DFT results

- the gas-phase addition MoO2Br2 + HI → MoO(OH)Br2I: transition-state theory with Eckart tunneling on ωB97M-V//ωB97X-D3(BJ) (remark: not checked against measurements; part of the path wasn't followed, so the barrier may be higher; may be far slower at low pressure) log₁₀ of the rate coefficient in cm³ molecule⁻¹ s⁻¹ at 100 °C in the high-pressure limit -23.4, log₁₀ of the rate coefficient in cm³ molecule⁻¹ s⁻¹ at 200 °C in the high-pressure limit -21.4, log₁₀ of the rate coefficient in cm³ molecule⁻¹ s⁻¹ at 300 °C in the high-pressure limit -20.1, log₁₀ of the rate coefficient in cm³ molecule⁻¹ s⁻¹ at 400 °C in the high-pressure limit -19.1
- bare TiN(100) slab, reaction RuO4 → RuO3* + O* at a full inhibitor layer of N,N-dimethylaniline (bound by PhNMe2 → C8H10N* + ½ H2; 2.2 per nm²), 1.78 nm² cell, gas at 10 Pa: transition-state theory on rev-vdW-DF2//r2SCAN+rVV10 (remark: not checked against measurements; an unconfirmed saddle; its electronic state is in doubt; with estimated vibrations) base-10 logarithm of the reverse rate coefficient in s⁻¹ at 250 °C 9.0, log10 of the fraction of impinging molecules that react at 250 °C 0.0
- amorphous oxide with a metal composition of In:Ga:Zn = 3:2:1, 102 O atoms, defect-free, quenched sample 2: HSE06 on r2SCAN geometries (remark: such values missed their lab check; a learned potential made the glass) overall mean magnitude of the ¹⁷O NMR quadrupolar coupling C_Q 3.96 MHz, mean oxygen-17 quadrupolar coupling magnitude C_Q for the 55 atoms with 3 metal nearest neighbours 5.05 MHz, mean oxygen-17 quadrupolar coupling magnitude C_Q for the 46 atoms with 4 metal nearest neighbours 2.73 MHz
- F2/InP(110) adsorption system with a bare substrate, coverage 0.68 per nm², reacted: split into F (on P) and F (on In), 1 F-F bond opened: RPBE-D3//r2SCAN+rVV10 (remark: the same calculation in r2SCAN+rVV10 missed its lab check) reactive adsorption energy from the gas (negative if exothermic) -5.78 eV
- Al-for-N substitution in a suspended h-BN monolayer: r2SCAN+rVV10 (remark: a further charge may be stable) charge state with the lowest formation energy at midgap EF 0.00 e
- silver interstitial in amorphous TaB2, relaxed from the largest voids, mean over sites: r²SCAN (remark: a learned potential made the glass) net atomic charge of Ag from Bader analysis, saddle point of the easiest hop -0.23 e, atomic volume of Ag from Bader analysis, saddle point of the easiest hop 15.2 Å^3, on-site magnetic moment of silver at the saddle point of the lowest-activation-energy hop 0.0 μB, Ag nearest-neighbor distance in the transition state of the easiest hop 2.14 Å
- Mo(321) with adsorbed CH3CHC: RPBE//rev-vdW-DF2 (remark: the same calculation in rev-vdW-DF2 missed its lab check) formation energy referenced to gas-phase CH4 and H2 2.81 eV
- bare (0001) surface of α-Al2O3, C atom (in C2H3O2; bonded to 2 O and C) of reacted acetic acid (split into C2H3O2 (on Al) and H (on O)), coverage 0.73 per nm²: r2SCAN ΔSCF on r2SCAN+rVV10 geometries (remark: other products may be lower; less sure, as electrons probably drifted into a level that the hole pulls down) C 1s core ionization energy (relative to the vacuum level of the surface with no adsorbate, calibrated using one experimental peak) 294.02 eV
- bare Ru(0001) surface, reaction PhPO3H2 → C6H6O3P* + H* (by O-H scission; PhPO3H2 = phenylphosphonic acid), 1.01 nm² cell: r2SCAN+rVV10 Bader charge of the reacting O atom at the transition state -1.40 e, Bader charge of the reacting H atom at the transition state 0.29 e
- SiClF3(ads) → SiClF2(ads) + F(ads) on Si-terminated CoSi2(111): RPBE//rev-vdW-DF2 (remark: not checked against measurements) ΔEr (each adsorbed species calculated separately) -0.14 eV
- distorted form of the adsorbate-free c-TaN(100) surface, surface Ta atom (bonded to H and 5 N; 0.5 Å below the adsorbate-free surface's top heavy atom) beside reacted EtCOOH (split into C3H5O2 (on Ta) and H (on Ta)), coverage 0.65 per nm²: r2SCAN on r2SCAN+rVV10 geometries (remark: the thin slab distorts; the surface is metastable, as it has a lower form; other products may be lower) ground-state Bader charge of Ta 2.00 e, final-state Bader charge of Ta, including the core-hole charge 1.47 e
- hafnon (hafnium(IV) silicate), vacancy–nitrogen defect pair (VO–NO), charge -1, atom: Hf with 1 N at 2.11 Å and 6 O at 2.14 to 2.29 Å, 2.1 Å from the defect: HSE06 ΔSCF on r2SCAN geometries (remark: such values missed their lab check, which had only other elements; the frozen core may make Hf's shifts 10 to 20% too large) Hf 4f core-level shift (CLS) referenced to the ideal bulk crystal -0.98 eV
- hydroxylated monoclinic ZrO2(-111), with 4.5 bridging OH per nm², full inhibitor layer of aniline (bound by aniline + OH* → C6H6N* + H2O), 1.33 nm² cell, 2.3 molecules per nm²: r2SCAN+rVV10 (remark: this method missed its lab check on layers' densities and losses) average reaction energy per molecule 0.01 eV, reaction energy of re-inserting the least stable molecule into the layer -0.02 eV
- aqueous [Zn(NH3)(H2O)5]²⁺, octahedral, singlet: ωB97M-V/SMD//B3LYP-D4 with no outer waters HOMO energy -11.401 eV, E(LUMO) (may correspond to a diffuse state) 0.382 eV, ΔG_solv (implicit solvent) -889.4 kJ mol⁻¹, dipole moment μ about the centre of mass 4.31 D
- amorphous Ga-Zn oxide (Ga:Zn = 1:2), Ga atom (bonded to 4 O at 1.81 to 1.88 Å) (the lower in coupling of 2 such), defect-free, quenched sample 1: r2SCAN with semicore states (remark: such values missed their lab check; a learned potential made the glass) ⁷¹Ga C_Q 12.1 MHz
- Si(111), with one H on each top Si atom, etch step (*Si)SiHF2 + HF(g) + H2O(g) → *SiH + H2O(g) + SiHF3(g) (HF breaking the last Si-Si back bond, with H2O as the proton's relay), 1.15 nm² cell: ωB97M-V//r2SCAN+rVV10 (remark: r2SCAN+rVV10 missed its lab check on barriers) reaction barrier with respect to the adsorbed reactant 1.17 eV, TS energy relative to separated reactants 0.38 eV, reverse reaction barrier with the products still adsorbed 2.18 eV
- a-Si3N4 with 4.3 NH2/nm² and 4.3 NH/nm², reaction N-H* + Si2Cl6 → N-SiCl3* + SiHCl3, 1.16 nm² cell: HSE06-D3(BJ)//r2SCAN+rVV10 (remark: r2SCAN+rVV10 missed its lab check on barriers; a higher saddle may lie on the way; includes a surface proton's move; its edge-sharing tetrahedra may be unusually reactive; one patch of a glass that a learned potential made; the slab has a lower form) energy barrier with respect to the adsorbed state 0.88 eV
- ZnF2(110), reaction ZnI* + F* + HI(g) → ZnI2* + HF(g) at a top Zn atom (originally bonded to 5 F), 1.65 nm² cell: ωB97M-V//r2SCAN+rVV10 (remark: not checked against measurements; a state may be metastable) ligand-uptake reaction energy -0.20 eV
- amorphous InGaZnO4 with a low mass density of 5.53 g cm⁻³, O atom (bonded to 3 In; 3.77 Å from the defect) at an O vacancy (charge +2; the missing O was bonded to 2 Ga and 3 Zn; nearest metals Zn at 2.1 Å, Ga at 2.2 Å, Zn at 2.4 Å, Zn at 2.4 Å and Ga at 2.8 Å): HSE06 on r2SCAN geometries (remark: such values missed their lab check; a learned potential made the glass; includes a lasting rearrangement of the glass) NQCC C_Q for ¹⁷O 4.49 MHz
- monoclinic HfO2 (P21/c), Te on O's site, on the O site with 4 Hf neighbours at a mean 2.20 Å, net spin 0 μB at charge +4 and 1 μB at charge +3: HSE06 (remark: it has rearranged away from the named sites; one charge is never the lowest (negative U); an unsure charge correction; such values missed their lab check) emission FWHM at 0 K for electron capture in charge state +4 0.52 eV
- reaction Ni(dmap)2(g) + H2(g) → Ni(s) + 2 CH3CHCHN(CH3)CH3(g) + 2 H2O(g), dmap: 1-dimethylamino-2-propoxide: optB88-vdW//rev-vdW-DF2 (remark: this method missed its lab check, putting depositions too far uphill) reaction energy from total electronic energies 0.36 eV, ΔG at 200 °C with each gas at 1 bar -1.77 eV, ΔG at 300 °C with each gas at 1 bar -2.21 eV, ΔG at 400 °C with each gas at 1 bar -2.64 eV
- amorphous oxide with a metal composition of In:Ga:Zn = 1:3:2, O atom (bonded to 1 In, 1 Ga and 1 Zn; 2.84 Å from the defect) at an O vacancy holding one H (charge +1; as H on metal; the missing O was bonded to 2 Ga and 1 Zn; nearest metals Ga at 1.9 Å, Zn at 1.9 Å, Ga at 2.4 Å, Ga at 3.7 Å and Zn at 3.9 Å): LAK on r2SCAN geometries (remark: such values missed their lab check; a learned potential made the glass) NQCC C_Q for ¹⁷O 5.03 MHz
- O-covered Ir(111) (0.25 ML, fcc sites, 2×2), B atom (bonded to O and 3 Ir of the surface) of reacted BH3 (split into B (on Ir and O), 2 × H (on Ir) and OH (with O from the slab, with no bond to the surface)), coverage 0.98 per nm²: r2SCAN+rVV10 (remark: other products may be lower) B(adsorbate)-O(surface) bond distance 1.35 Å, distance from B to the nearest surface Ir atom 2.10 Å, longest B–Ir bond length to the surface 2.17 Å, z coordinate relative to the highest non-hydrogen atom of the slab without adsorbate 0.3 Å
- the gas-phase dissociative ionization e⁻ + WCl4(NH2) → WCl4 + NH2⁺ + 2 e⁻: PBE0-D3(BJ)//ωB97X-D3(BJ) (remark: not checked against measurements) thermochemical threshold at 0 K 14.18 eV
- an extra Mg atom in amorphous LaAlO3, charge 0, mean over cells' lowest sites: HSE06 on r2SCAN geometries (remark: not checked against measurements; a learned potential made the glass; charge or spin leaves the guest in some cells; an electronic state is unsure) solution energy relative to a free Mg atom -0.39 eV
- lithium–strontium neutral-atom pair in isolation, lowest electronic state found: scalar-relativistic r2SCAN E(next) − E(lowest) for the electron configurations found at R = 0.6 Å 0.94 eV, E(next) − E(lowest) for the electron configurations found at R = 0.7 Å 0.57 eV, E(next) − E(lowest) for the electron configurations found at R = 0.8 Å 0.25 eV, E(next) − E(lowest) for the electron configurations found at R = 0.9 Å 0.11 eV, E(next) − E(lowest) for the electron configurations found at R = 1 Å 0.08 eV, E(next) − E(lowest) for the electron configurations found at R = 1.1 Å 0.10 eV
- CH3CHCHC adsorbed on Co(0001): optB88-vdW//rev-vdW-DF2 (remark: the same calculation in rev-vdW-DF2 missed its lab check) formation energy referenced to gas-phase CH4 and H2 3.59 eV
- amorphous oxide with a metal composition of In:Ga:Zn = 3:1:2, Ga atom (neighbours O at 1.83, 1.85 and 1.86 Å; nearest metal Ga at 3.10 Å; 1.73 Å from the defect) with the most spin in its sphere at an O vacancy (charge +1; the missing O was bonded to 2 In and 1 Ga; nearest metals Ga at 1.7 Å, In at 2.1 Å, In at 2.4 Å, Ga at 3.4 Å and Zn at 3.5 Å): r²SCAN (remark: a learned potential made the glass; this form is never the stable one in HSE06) local s spin magnetization inside the PAW sphere 0.090 electrons, p contribution to the atom's net spin in its projector augmented-wave (PAW) sphere 0.094 electrons, nd↑ − nd↓ in the atom's PAW sphere 0.006 electrons
- Al7BN8 (Cm, monoclinic), ruthenium-for-boron substitution (RuB), an ordered alloy: DD-RSH-CAM ZPL position for hole capture by a center of charge -1 3.23 eV, reorganization energy for hole capture by the q = -1 defect 0.79 eV, mean phonon energy ħω for hole capture at q = -1 78 meV, lower bound on the electron–phonon coupling strength (Huang–Rhys S) for hole capture at defect charge -1 10.2, classical hole capture barrier (q = -1) 1.88 eV, luminescence band maximum for radiative capture of a hole by the defect with charge -1 2.44 eV
- methylated amorphous SiO2 (a model of SiOCH), with 2.8 Si-CH3 and 1.4 OH per nm², reaction C-H* + RuO4 → C-(RuO4·H)* at a full inhibitor layer of 1,3-dimethylimidazol-2-ylidene (bound by IMe + H* → C5H9N2*; 0.7 per nm²), 1.45 nm² cell: r2SCAN+rVV10 (remark: an unconfirmed saddle; one patch of a glass that a learned potential made; the slab may have a lower form) reacting H–O bond distance at the saddle point 1.15 Å, reacting O–C bond distance at the saddle point 2.20 Å, reacting C–H bond distance at the saddle point 1.44 Å
- gas-phase reaction SiCl3(acac) → SiCl3 + acac, acac: acetylacetonato: CCSD(T)//PBE0-D3(BJ) (remark: not checked against measurements) enthalpy of bond dissociation at 298 K 402.9 kJ mol⁻¹
- gas-phase dissociative ionization e⁻ + RuCpCl(CO) → RuCp(CO)⁺ + Cl + 2 e⁻: r2SCAN-D4//ωB97X-D3(BJ) (remark: not checked against measurements) thermochemical threshold at 0 K 10.73 eV